Simulation summary

With DD-PBE0 on HSE06 geometries, we obtain for interstitial Y in diamond cubic Si (Fd-3m) (charge +1, spin 1, about C3v symmetry, nucleus: Si with 4 Si at 2.31 to 2.35 Å, 4.87 Å from the atom with the most spin, mean of 3 alike) (remark: the ground state is unsure) a ∫(ρ↑ − ρ↓) dV over the atom's Voronoi cell of 0.008 electrons.